Simulation summary

crystal  functional  remark  migration barrier of the Ga interstitial or interstitialcy (along [10-1-1]) [eV]
Ga diffusion along the (10-12)[1-210] symmetric tilt grain boundary in hcp Ru  RPBE  the same calculation in r2SCAN missed its lab check; may depend on the cell's width  1.50